Computed values

| Formula | Space group | Case | Method | Remark | Top optical phonon [cm⁻¹] |
|---|---|---|---|---|---|
| K3ScCl6 | R-3 | +2.4% uniaxial strain along [0001], other dimensions held | HSE12 | without LO-TO splitting | 281 |
| AgSnF6 | P-1, No. 2 | - | DFT-LDA | doubtful; without LO-TO splitting | 546 |
| IrSnTe | P21/c, No. 14 | - | PET-OMat-S (machine-learned potential) | without LO-TO splitting | 222 |
| HfSnGe2O8 | Pmmm | - | DFT (PBEsol) | without LO-TO splitting | 797 |
| Ca2H2BrI | P4mm, No. 99 | - | PET-MAD-S 1.6+D3(BJ) (machine-learned potential) | without LO-TO splitting | 982 |
| NbRh3 | Pm-3m, No. 221 | -1% biaxial strain in the (111) plane | HISS | without LO-TO splitting | 265 |
| CaCd2ZnS4 | R3m | - | DFT (PBEsol) | without LO-TO splitting | 340 |
| A15 V3Ir | Pm-3n | +2.25% shear strain between [001] and [110] | HISS | without LO-TO splitting | 338 |